Simulation summary

When a neutral vacancy on the copper sublattice in monoclinic lanthanum copper oxide (LaCuO$_{3}$) (P2$_{1}$/c) (40-atom host supercell, chemical potentials taken from the elemental phases) is calculated with PBEsol+D3 (remark: doubtful: it includes the strain energy of another functional's geometry), the formation energy is 4.20 eV.
We ran r²SCAN on a neutral vacancy on the selenium sublattice (next to 3 Sn) in a sheet of tantalum tin selenide (TaSn$_{2}$Se$_{6}$) (27-atom host supercell, chemical potentials taken from the elemental phases) and found that its formation energy is 0.95 eV.
We ran GGA-PBEsol on a neutral vacancy on the tungsten sublattice (8-fold site) in tetragonal V-W-Mn compound V$_{4}$W$_{3}$Mn (P4/mmm) (32-atom host supercell, chemical potentials taken from the elemental phases) and found that its formation energy is 3.77 eV.
We ran MACE-MPA-0 (machine-learned potential) on a neutral boron-on-germanium antisite in trigonal Sc$_{3}$Ir$_{3}$BGe$_{2}$ (P31m) (27-atom host supercell, chemical potentials taken from the elemental phases) and found that its formation energy is 1.00 eV.
When neutral oxygen in an interstitial position in trigonal HgZn$_{3}$Se$_{3}$Te (P3m1) (32-atom host supercell, chemical potentials taken from the elemental phases) is calculated with GGA-PBEsol, the formation energy is -0.05 eV.
We ran rVV10 on a neutral vacancy on the molybdenum sublattice (site 1 of 4) in trigonal Mo$_{4}$SSe$_{2}$Te$_{5}$ (P3m1) (36-atom host supercell, chemical potentials taken from the elemental phases) and found that its formation energy is 2.99 eV.
When a neutral gallium-on-arsenic antisite (next to 4 Ga) in tetragonal Ga$_{2}$BAs$_{3}$ (I$\bar{4}$m2) (54-atom host supercell, chemical potentials taken from the elemental phases) is calculated with GGA-PBEsol (remark: doubtful), the formation energy is 1.49 eV.
We ran r²SCAN on a neutral vacancy on the germanium sublattice in orthorhombic ytterbium magnesium germanide (YbMgGe) (Pnma) (24-atom host supercell, chemical potentials taken from the elemental phases) (remark: doubtful) and found that its formation energy is 3.01 eV.
We ran HSE on a neutral bismuth-on-lanthanum antisite in monoclinic rubidium lanthanum bismuth sulfide (Rb$_{2}$LaBiS$_{4}$) (P2/m) (32-atom host supercell, chemical potentials taken from the elemental phases) and found that its formation energy is 5.13 eV.
We ran LDA on a neutral vacancy on the nickel sublattice in orthorhombic scandium nickel aluminum oxide (ScNiAlO$_{4}$) (Imma) (28-atom host supercell, chemical potentials taken from the elemental phases) (remark: not the ground state; doubtful: it includes the strain energy of another functional's geometry) and found that its formation energy is 1.33 eV.
We ran r2SCAN+SOC on a neutral calcium self-interstitial in tetragonal Ca-Ag-Zn compound Ca$_{2}$Ag$_{5}$Zn$_{2}$ (P4/mmm) (36-atom host supercell, chemical potentials taken from the elemental phases) (remark: doubtful: it includes the strain energy of another functional's geometry) and found that its formation energy is 1.39 eV.
When a neutral Cu vacancy in Cu2ZnAlTe4 (I-42m) (32-atom cell, from the pure elements) is calculated with r²SCAN, the formation energy is 0.94 eV.
We ran r²SCAN on neutral hydrogen in an interstitial position in hexagonal titanium phosphide (Ti$_{5}$P$_{3}$) (P6$_{3}$/mcm) (in the phosphorus-rich limit, using a cell of 32 atoms) and found that its formation energy is -0.42 eV.
When a neutral vacancy on the copper sublattice (9-fold site) in hexagonal hafnium copper silicide (Hf$_{3}$Cu$_{4}$Si$_{2}$) (P$\bar{6}$2m) (27-atom host supercell, chemical potentials taken from the elemental phases) is calculated with PET-MAD-S 1.6 (machine-learned potential), the formation energy is 1.10 eV.
When a neutral vacancy on the bismuth sublattice in tetragonal Ba-Pd-Bi compound BaPd$_{4}$Bi$_{2}$ (P4$_{2}$/mnm) (28-atom host supercell, chemical potentials taken from the elemental phases) is calculated with PET-OMat-S (machine-learned potential), the formation energy is 1.25 eV.
When neutral oxygen in an interstitial position in rhombohedral Au-Ag-Sn compound AuAg$_{12}$Sn$_{6}$ (R$\bar{3}$) (38-atom host supercell, chemical potentials taken from the elemental phases) is calculated with GGA-PBEsol, the formation energy is 0.30 eV.
When a neutral vacancy on the oxygen sublattice (4-fold site) in orthorhombic strontium technetium oxide (SrTcO$_{3}$) (Imma) (30-atom host supercell, chemical potentials taken from the elemental phases) is calculated with r²SCAN, the formation energy is 4.44 eV.
When a neutral arsenic-on-phosphorus antisite in orthorhombic Ga$_{3}$PAs$_{2}$ (C222$_{1}$) (24-atom host supercell, chemical potentials taken from the elemental phases) is calculated with LDA (remark: doubtful: it includes the strain energy of another functional's geometry), the formation energy is 0.12 eV.
When a neutral magnesium-on-cobalt antisite in tetragonal magnesium ruthenium cobalt carbide (MgRuCo$_{2}$C) (P4/mmm) (30-atom host supercell, chemical potentials taken from the elemental phases) is calculated with BEEF-vdW (remark: doubtful: it includes the strain energy of another functional's geometry), the formation energy is 0.67 eV.
We ran r2SCAN+D3(BJ)-ATM on a neutral vacancy on the tin sublattice (next to 4 S and 2 Se) in monoclinic HfSn$_{3}$S$_{7}$Se (Cm) (24-atom host supercell, chemical potentials taken from the elemental phases) and found that its formation energy is 3.69 eV.
We ran GGA-PBEsol on a neutral Ag vacancy (14-fold site) in Mg4Ag3Ge (R-3m) (32-atom cell, from the pure elements) and found that its formation energy is 0.53 eV.
When neutral oxygen in an interstitial position in cubic Sr-Mg-La compound SrMg$_{4}$La (F$\bar{4}$3m) (24-atom host supercell, chemical potentials taken from the elemental phases) is calculated with SevenNet-0 (machine-learned potential), the formation energy is -5.06 eV.
When a neutral silver-on-cobalt antisite in tetragonal Ru-Co-Ag compound Ru$_{6}$CoAg (P4/mmm) (32-atom host supercell, chemical potentials taken from the elemental phases) is calculated with r²SCAN, the formation energy is 1.96 eV.
We ran HSE on a neutral vacancy on the copper sublattice in orthorhombic Ag-Cu-Sn compound Ag$_{5}$CuSn$_{2}$ (Fmm2) (32-atom host supercell, chemical potentials taken from the elemental phases) (remark: doubtful: it includes the strain energy of another functional's geometry) and found that its formation energy is 0.38 eV.
We ran GGA-PBEsol on neutral hydrogen in an interstitial position in monoclinic La$_{6}$CO$_{5}$ (C2/m) (36-atom host supercell, chemical potentials taken from the elemental phases) and found that its formation energy is -0.02 eV.
We ran PET-OMat-S (machine-learned potential) on a neutral titanium-on-aluminum antisite (5-fold site) in monoclinic Ti-Co-Cu-Al compound Ti$_{2}$CoCu$_{3}$Al$_{2}$ (Pm) (32-atom host supercell, chemical potentials taken from the elemental phases) and found that its formation energy is 0.22 eV.
We ran r2SCAN+D4 on a neutral Zn-on-Ag antisite (next to 12 Ag, 1 Ca and 1 Zn) in CaAg11Zn (P-1) (26-atom cell, from the pure elements) (remark: doubtful: it includes the strain energy of another functional's geometry) and found that its formation energy is 0.12 eV.
We ran r2SCAN+rVV10 on a neutral vacancy on the sulfur sublattice (site 2 of 4) in trigonal Cd$_{3}$Zn$_{3}$S$_{4}$Te$_{2}$ (P3m1) (36-atom host supercell, chemical potentials taken from the elemental phases) and found that its formation energy is 3.41 eV.
We ran r²SCAN on a neutral Al-on-Ga antisite in GaAl3N4 (I-42m) (40-atom cell, from the pure elements) and found that its formation energy is -1.90 eV.
We ran r²SCAN on a neutral vacancy on the oxygen sublattice (site 3 of 3) in tetragonal ScGeNbO$_{6}$ (P4$_{2}$nm) (36-atom host supercell, chemical potentials taken from the elemental phases) and found that its formation energy is 4.89 eV.
When a neutral Sb vacancy (site 2 of 3) in In2Al2AsSb3 (Pm) (32-atom cell, from the pure elements) is calculated with HSE (remark: doubtful: it includes the strain energy of another functional's geometry), the formation energy is 2.57 eV.
When a neutral Nb vacancy in NbW4Mo5 (P4/mmm) (40-atom cell, from the pure elements) is calculated with vdW-DF2 (remark: doubtful: it includes the strain energy of another functional's geometry), the formation energy is 2.79 eV.